Task: estimate the a collision-limit estimate on ωB97M(2)//PBE0-D3(BJ) with Lindemann falloff result for the gas-phase reaction SiH3OCH(CH3)2 → SiH2OCH(CH3)2 + H (remark: not checked against measurements).
Answer: upper-limit log10 k (k in s⁻¹) at 300 °C with 100 Pa of N₂ as bath gas -18.5

Task: estimate the a collision-limit estimate on PBE0-D3(BJ) with Lindemann falloff result for the gas-phase reaction cyclo[C(CH(CH3)2)CH2CH2C(CH3)CHCH] → cyclo[C(CH(CH3)2)CHCH2C(CH3)CHCH] + H (remark: not checked against measurements).
Answer: upper-limit log10 k (k in s⁻¹) at 300 °C with 100 Pa of N₂ as bath gas -10.3

Task: estimate the a collision-limit estimate on ωB97M-V//PBE0-D3(BJ) with Lindemann falloff result for the gas-phase reaction Nb((CH3)3CN)(N(CH3)2)3 → Nb((CH3)3CN)(N(CH3)2)2 + N(CH3)2 (remark: not checked against measurements).
Answer: upper-limit log10 k (k in s⁻¹) at 300 °C with 100 Pa of N₂ as bath gas -11.1

Q: What does a collision-limit estimate on r²SCAN-D4//PBE0-D3(BJ) with Lindemann falloff give for the gas-phase reaction AlH2(CH3CH(CH3)O) → AlH2 + CH3CH(CH3)O (remark: not checked against measurements)?
A: The upper-limit log10 k (k in s⁻¹) at 300 °C with 100 Pa of N₂ as bath gas is -23.3.